First-principles data

Calculations on tetragonal WSi2 (space group I4/mmm) (r2SCAN structure) with LAK yield an average Fermi velocity of 8.02 ×10⁵ m/s.
With r2SCAN, we obtain for the Y-Pt-Ga compound Y3Pt2Ga9 (space group No. 71) (r2SCAN-relaxed structure, a < b < c) an average Fermi velocity of 6.80 ×10⁵ m/s.
With r2SCAN with spin–orbit coupling, we obtain for the Y-Tl compound Y3Tl5 (space group No. 63) (r2SCAN-optimized geometry with lattice parameters b < a < c) an average Fermi velocity of 4.07 ×10⁵ m/s.
Calculations on LaPdSn (space group Pnma) (r2SCAN structure, axes b < a < c) with r2SCAN yield an average Fermi velocity of 3.26 ×10⁵ m/s.
Calculations on CaPtSi (space group Pnma) (r2SCAN structure, axes b < a < c) with HSE06 yield an average Fermi velocity of 6.78 ×10⁵ m/s.
Calculations on Lu2Ni12P7 (space group P-6) (r2SCAN structure) with HSE06 yield an average Fermi velocity of 3.43 ×10⁵ m/s.
With PBEsol, we obtain for the Hg-Cd compound HgCd2 (space group No. 139) (r2SCAN-optimized geometry) an average Fermi velocity of 13.9 ×10⁵ m/s.
Calculations on the Mg-Ga compound MgGa2 (space group No. 194) (r2SCAN-optimized geometry) with r2SCAN with spin–orbit coupling yield an average Fermi velocity of 9.20 ×10⁵ m/s.
With HSE06, we obtain for Pd3Bi2S2 (space group I213) (r2SCAN structure) an average Fermi velocity of 7.89 ×10⁵ m/s.
With PBEsol, we obtain for the scandium platinum silicide ScPt2Si (space group No. 63) (relaxed using the r2SCAN functional, a the shortest axis and b the longest) an average Fermi velocity of 6.00 ×10⁵ m/s.
Calculations on alpha-V2C (relaxed using the r2SCAN functional, a the shortest axis and b the longest) with PBEsol yield an average Fermi velocity of 2.30 ×10⁵ m/s.
Calculations on the bismuth copper sulfide Bi5Cu4S10 (space group No. 12) (r2SCAN-relaxed structure, b < c < a) with HSE06 yield an average Fermi velocity of 3.22 ×10⁵ m/s.
With PBEsol, we obtain for Rh2Lu Laves phase (r2SCAN-optimized geometry) an average Fermi velocity of 4.29 ×10⁵ m/s.
Calculations on orthorhombic Cu2GeSe3 (relaxed using the r2SCAN functional, a the shortest axis and b the longest) with r2SCAN (remark: it has a gap, or nearly one, in some functional, so may be no metal) yield an average Fermi velocity of 3.38 ×10⁵ m/s.
Calculations on B2 AgLi (r2SCAN-optimized geometry) with PBEsol yield an average Fermi velocity of 11.2 ×10⁵ m/s.
With PBEsol, we obtain for the barium platinum germanide BaPtGe3 (space group No. 107) (r2SCAN-optimized geometry) an average Fermi velocity of 7.72 ×10⁵ m/s.
Calculations on the Ti-Pd compound Ti2Pd3 (space group No. 63) (r²SCAN geometry, cell setting with c < b < a) with r2SCAN with spin–orbit coupling yield an average Fermi velocity of 3.12 ×10⁵ m/s.
With r2SCAN, we obtain for the Sr-Au-In compound SrAuIn (space group No. 62) (r2SCAN-optimized geometry with lattice parameters b < a < c) an average Fermi velocity of 5.92 ×10⁵ m/s.
With PBEsol, we obtain for Sm-type Li (r2SCAN-optimized geometry) an average Fermi velocity of 8.30 ×10⁵ m/s.
With r2SCAN, we obtain for the La-Rh-In compound La2Rh2In (space group No. 127) (r2SCAN-optimized geometry) an average Fermi velocity of 3.84 ×10⁵ m/s.
With r2SCAN, we obtain for the La-Ru-Al compound La5Ru3Al2 (space group No. 199) (r2SCAN-optimized geometry) an average Fermi velocity of 2.58 ×10⁵ m/s.
Calculations on Li4Sr3Sb4 (space group Immm) (r2SCAN structure, axes a < b < c) with HSE06 (remark: without dispersion, so weakly bound layers or chains may lie too far apart; its Fermi surface is small, so slight doping could change this greatly) yield an average Fermi velocity of 3.32 ×10⁵ m/s.
With PBEsol, we obtain for Mg (space group No. 139) (r2SCAN-optimized geometry) (remark: in the main functional it relaxed into a higher symmetry; the lattice has imaginary phonons at 295 K in one or more functionals) an average Fermi velocity of 12.7 ×10⁵ m/s.
Calculations on the Sr-Hg compound SrHg2 (space group No. 191) (r2SCAN-optimized geometry) with LAK (remark: the lattice has imaginary phonons at 295 K in one or more functionals) yield an average Fermi velocity of 7.12 ×10⁵ m/s.